compound  system  theory  calculated gap of the thin slab with its surface states (before the step) [eV]  highest occupied level of the slab (before the step, relative to vacuum) [eV]  lowest unoccupied level of the slab (before the step, relative to vacuum) [eV]  calculated gap of the thin slab with its surface states (after the step, with any gaseous product gone) [eV]  highest occupied level of the slab (after the step, with any gaseous product gone, relative to vacuum) [eV]  lowest unoccupied level of the slab (after the step, with any gaseous product gone, relative to vacuum) [eV]
α-cristobalite SiO2(101) with 4.9 single silanols per nm²  etch step (*CH2)Si(CH3)3 + HF(g) + H2O(g) → *CH3 + H2O(g) + SiF(CH3)3(g) (HF breaking the last Si-C back bond, with H2O as the proton's relay), 1.63 nm² cell  HSE06-D3(BJ)//r2SCAN+rVV10  6.50  -7.78  -1.28  7.56  -8.83  -1.27